Computed values

With DFT-r2SCAN, we obtain for an In atom (bonded to 5 O; 3.21 Å from the defect) at interstitial H (charge +1; as a hydroxyl; nearest metals In at 2.4 Å, In at 2.7 Å, Zn at 2.8 Å, Ga at 2.8 Å and In at 2.9 Å) in InGaZnO4 (amorphous) (remark: such values missed their lab check, which had only other elements; a learned potential made the glass) a C_Q(¹¹⁵In) of -210 MHz and an electric field gradient asymmetry parameter of 0.80.